First-principles data

1. lithium aluminum hydride LiAlH4 [P-43m, no. 215], (110)-oriented surface, 5.7 Å film: AM05 ionisation energy 6.8 eV
2. InTe [R3m], sheet, 1 layer: PBE+D3(BJ) ionisation energy 5.5 eV
3. gallium aluminum sulfide GaAlS3 [C2/m, no. 12], (100)-oriented surface, 7.6 Å film: PBEsol+D3 ionisation energy 6.1 eV
4. (100)-oriented Mg2Ge3O8 surface [C2/m, no. 12], 9.7 Å film: PBE+D3(BJ) ionisation energy 5.5 eV
5. (11-20)-oriented ordered InP0.4As0.6 surface [R3m, no. 160], 6.5 Å film: DFT-PBE ionisation energy 5.0 eV
6. scandium gallium nitride Sc2GaN3 [I4/mmm, no. 139], (001)-oriented surface, 6.6 Å film: DFT-r2SCAN ionisation energy 3.5 eV
7. (100)-oriented LaAgOS surface [P4/nmm, no. 129], 8.2 Å film: DFT-PBE ionisation energy 4.1 eV
8. magnesium mercury zinc oxide Mg2HgZnO4 [Amm2, no. 38], (010)-oriented surface, 12.0 Å film: r2SCAN+rVV10 ionisation energy 5.7 eV